DFT results

formula	space group	system	theory	result
K$_2$Sc$_2$Se$_3$S	R3m, rhombohedral	-	r²SCAN+rVV10	volume per atom 24.9 Å³ per atom
Sn$_4$Sb$_3$	R$\bar{3}$m, rhombohedral	-	phonons alone in r²SCAN, at 300 K	mean free path of conduction electrons at room temperature with the r2SCAN meta-GGA 10.3 nm
Ba$_2$Rh$_3$Pd	R$\bar{3}$m, rhombohedral	wavelength: 633, thickness: 10	PBEsol, for the best-conducting or the mean polarisation	lowest plasmon energy ħω_p (highest-conductivity or averaged polarization) 9.03 eV
RaThN$_2$	P6$_3$/mmc, hexagonal	-	r2SCAN	volume per atom 20.5 Å³ per atom
SrNi$_2$Si$_2$	I4/mmm, tetragonal	wavelength: 800, thickness: 10	PBE, from the optical spectrum	free-carrier plasma energy 5.25 eV
CsCl-type RhBe	-	-	r2SCAN	heat of formation -0.63 eV per atom
NaAlF$_4$ (sodium tetrafluoroaluminate)	Cmcm, orthorhombic	-	r2SCAN	electronic part of the relative permittivity (ε$_{el}$) 1.83; wavenumber of the softest optical phonon 21 cm⁻¹; highest phonon frequency at Γ with the non-analytical term correction 752 cm⁻¹; frequency of Na vibrating in phase with its periodic images 199 cm⁻¹
NaLiTe$_2$O$_6$	R3, rhombohedral	-	r2SCAN	magnetization M 0.00 Bohr magnetons per atom
NbSe$_2$I$_2$	C2/m, monoclinic	-	r²SCAN+rVV10	effective mass of electrons 1.44 m0
CuNi$_3$O$_4$	Pm$\bar{3}$m, cubic	-	r2SCAN	highest magnetic moment on any atom 1.58 μB; magnetisation μ$_{0M}$ 0.00 T; abs(P(E$_F$)) 0.0 %; energy gain of the FM state over the most stable alternative spin configuration -152 meV per magnetic atom
P4S5	P21/m	gap: HSE06	the Bethe-Salpeter equation (on r²SCAN's bands)	lowest singlet exciton binding energy from the Bethe–Salpeter equation 0.459 eV; energy of the first bright exciton relative to the lowest singlet exciton 28 meV; E(first non-dark singlet) − E(S$_1$) 0.000 meV; total oscillator strength of the lowest bright exciton 0.28 per nm³; oscillator strength f of the lowest-energy bright exciton, maximized over light polarization 0.8 per nm³; singlet–triplet exchange splitting of the lowest exciton 246.0 meV
AsPTe$_2$I$_2$	P3m1, trigonal	-	r2SCAN	DOS effective mass of electrons m$_{de}$ 1.86 m0; smallest principal value of the conduction-band effective mass tensor 0.52 m0; electron effective mass in the heaviest direction 0.84 m0; energy of the next band above the CBM at the same k-point, relative to the CBM 0.36 eV; m*$_{DOS}$,h 2.80 m0; smallest principal effective mass of holes 0.47 m0
K$_2$Pd$_3$Te$_4$	R$\bar{3}$m, rhombohedral	-	r²SCAN+rVV10	calculated density 5.35 g/cm³; decomposition energy (negative if stable) 28 meV atom⁻¹; cohesive energy of the solid 3.45 eV per atom
Cs$_8$Hf$_4$SbF$_{21}$	P3m1, trigonal	-	r2SCAN	volume per atom 22.3 Å³ per atom
InTaS$_2$	P$\bar{6}$m2, hexagonal	-	r2SCAN	line resistivity at 8 nm linewidth and 300 K (square cross-section, r2SCAN) 55.3 μΩ·cm
BaPt$_3$Ge	P4mm, tetragonal	-	isotropic Eliashberg theory in PBEsol	T$_c$ (isotropic Migdal–Eliashberg) 0.0 K